Computed values

the gas-phase dissociative ionization e⁻ + SF4Cl → SF3Cl + F⁺ + 2 e⁻ | CCSD(T)//ωB97X-D3(BJ) (remark: not checked against measurements) | E_th (thermochemical, 0 K) 19.14 eV
Al₇GaN₈ (Cm, monoclinic), Sn atom occupying an Al lattice site, an ordered alloy, on the 4b site with 4 N neighbours at a mean 1.89 Å | r²SCAN | number of unpaired electrons (q = +1) 0.0 | number of unpaired electrons (q = 0) 1 | number of unpaired electrons (q = -1) 0.0